rutile GeO2 in P42/mnm, N on O's site next to a vacancy of O, charge +2, spin 1/2, about C2v symmetry, nucleus: Ge with 4 O at 1.76 to 1.88 Å and 1 N at 1.86 Å, 1.86 Å from the atom with the most spin, mean of 2 alike; PBEsol on HSE06 geometries; ⁷³Ge quadrupolar coupling constant: 42.4 MHz; spin density integrated over the atom's Voronoi cell: -0.009 electrons